2H-WSe2 (P63/mmc) with a substitutional Br_Se density of 6.7×10²⁰ cm⁻³ (2.08% of the Se sublattice), bulk, neutral dopants in a periodic supercell, pristine r2SCAN+rVV10 lattice constants, 3m site symmetry | r2SCAN+rVV10 (remark: not checked against measurements) | mean nearest-neighbor distance of Br: 2.622 Å | displacement of Br from the lattice site: 0.09 Å | mean nearest-neighbor distance of the replaced atom in the undoped host: 2.533 Å
tetragonal (P42/nmc) Hf0.5Zr0.5O2 with Se on 1.56% of the anion sites, stress-free, one quasi-random Hf16Zr16O63Se cell | HSE06 on r2SCAN+rVV10 geometries (remark: not checked against measurements; the tetragonal cell is distorted, and is tetragonal only on average) | calculated band gap (counting any defect levels): 4.62 eV